A surface Zn atom (bonded to 3 O, and to Cl of the adsorbate; 1.7 Å below the adsorbate-free surface's top heavy atom) beside reacted Si2Cl6 (split into Cl5Si2 (on O and Zn) and Cl (on Ga)) on clean amorphous InGaZnO4 (adsorption density 0.86 nm⁻²) was studied in r2SCAN+rVV10 (remark: one small patch, and a learned potential made the glass; other products may be lower), where its shortest Zn–O bond length equals 1.88 Å, its largest bond length d(Zn–O) equals 1.97 Å and its zinc–chlorine bond distance to the adsorbate equals 2.48 Å.

Lu5Si3C (P6_3/mcm) (geometry optimized at the r²SCAN level) was studied in PBEsol + Boltzmann transport with a constant mean free path (remark: the same calculation in r2SCAN missed its lab check; a component's sign depends on the scattering that is assumed; so anisotropic that a polycrystal's value can lie far from the mean), where its 295 K ordinary Hall coeff. (low field, B along a, − for electrons, + for holes) equals 8.10 ×10⁻¹⁰ m³/C, its low-field ordinary Hall coefficient RH at 295 K for B ∥ c equals -7.70 ×10⁻¹⁰ m³/C and its direction-averaged initial slope dρ_H/dB of the ordinary Hall resistivity at 295 K (negative if electron-like) equals 2.83 ×10⁻¹⁰ m³/C.

Within r2SCAN+rVV10, rutile TiO2 with 2 Ti replaced by Y and 1 oxygen vacancy in a supercell of 8 formula units (lowest-energy config. found, fully strained (110) epi film on MoO2, SG P1) (remark: not checked against measurements; the rutile cell is partly reconstructed; functionals give different space groups; for one orientation of the dopants) is found to have a proportion of the valence band edge derived from oxygen states of 0.88, a proportion of the valence band edge derived from yttrium states of 0.08, a Ti weight at the conduction band minimum (CBM) of 0.85 and an O weight at the conduction band minimum (CBM) of 0.13.

Within rev-vdW-DF2, *CH2CH → *CH2C + *H on the Ni/Si-terminated NiSi(111) facet (remark: not checked against measurements) is found to have a reaction energy with each species adsorbed separately of 0.42 eV.

Within r2SCAN+rVV10, a gain peak (mostly the O-H stretch of OH bonded to Si) in the infrared difference spectrum (after less before, reacting groups only, field normal to the surface, 20 cm-1 line width) of the step O-HfCl3* + NH3 → O-HfCl2(NH2)* + HCl (earlier: HfCl4 binds at O-H and loses Cl as HCl) on α-cristobalite SiO2(101) with 4.9 single silanols per nm² (1.6 nm² cell) (remark: such values missed their lab check in r2SCAN+rVV10; the product may have lower forms) is found to have a harmonic normal-mode frequency of 3823 cm^-1.

Within optB88-vdW//r2SCAN+rVV10, the reaction Ti(NMe2)4 → Ti(NMe2)3* + NMe2* (with further changes of bonds; Ti(NMe2)4 = tetrakis(dimethylamido)titanium) on Cu2O(100) slab with 5.6 bridge-bonded OH per nm² (native Cu oxide model) (lateral cell area: 1.43 nm²) (remark: r2SCAN+rVV10 missed its lab check on barriers) is found to have a barrier height measured from the adsorbed state of 0.80 eV and a transition-state energy referenced to the reactants at infinite separation of -0.39 eV.

The reaction N-H* + Hf(NMe2)4 → N-Hf(NMe2)3* + HNMe2 (Hf(NMe2)4 = tetrakis(dimethylamido)hafnium) at a full inhibitor layer of benzotriazole (bound by benzotriazole + NH2* → C6H4N3* + NH3; 3.4 per nm²), less one molecule per cell, on non-crystalline Si3N4 with 4.3 surface NH2 and 4.3 surface NH per square nanometer (lateral cell area: 1.16 nm²) was studied in HSE06-D3(BJ)//r2SCAN+rVV10 (remark: not checked against measurements; its edge-sharing tetrahedra may be unusually reactive; one patch of a glass that a learned potential made; the slab has a lower form), where its transition-state energy referenced to the reactants at infinite separation equals 0.55 eV, its barrier height measured from the adsorbed state equals 1.65 eV, its TS energy on the inhibited surface relative to that on the uninhibited surface, each at its best site equals 1.48 eV, its E(adsorbed products) − E(separated reactants) equals 0.35 eV and its reaction energy including product desorption, relative to the separated reactants equals -0.10 eV.

the gas-phase reaction MoCl5 + NH3 → MoCl4(NH2) + HCl was studied in ωB97M(2)//PBE0-D3(BJ) (remark: not checked against measurements; the barrier from the reactants' complex may be much higher), where its ΔH^‡ at 298 K for one step, referenced to isolated reactants equals 21.9 kJ mol⁻¹.

Within B3LYP-D4/C-PCM with no outer waters, the uncharged aqueous species [Si(C2H4NO2)(OH)3] (trigonal bipyramidal, singlet, ligand bound by 1 O on N and 1 carbonyl O, protonated at amide N; ligand, in any protonation state: acetohydroxamate) is found to have an internuclear distance between the most positively charged H and the O bonded to it of 0.969 Å, a zero point energy EZP of 295.7 kJ mol⁻¹ and a number of atoms directly bonded to the silicon atom of 5.

Within RPBE, a single Si atom adsorbed on the pristine β-Mo2N(001) surface (remark: not checked against measurements) is found to have an adatom adsorption energy, E_ads = E(slab+atom) − E(slab) − E(atom) of -4.954 eV.

Within r²SCAN, H_i in a-In-Ga-Zn-O (In:Ga:Zn = 4:2:3) (remark: a learned potential made the glass; not checked against measurements; in r2SCAN it would probably ionise first at some sites) is found to have a σ of the lowest single-hop Em over sites (H transfer from metal to metal, charge -1) of 0.41 eV.

Within scalar-relativistic r2SCAN, a pair of neutral Ne and Ag atoms in vacuum (lowest electronic state found, positive when Ag carries the partial positive charge) is found to have a dipole moment with the atoms 0.2 Å apart of -0.75 D, a dipole moment with the atoms 0.25 Å apart of -1.22 D, a dipole moment with the atoms 0.3 Å apart of -1.54 D, a dipole moment with the atoms 0.35 Å apart of -1.92 D, a dipole moment with the atoms 0.4 Å apart of -3.65 D and a dipole moment with the atoms 0.45 Å apart of 2.45 D.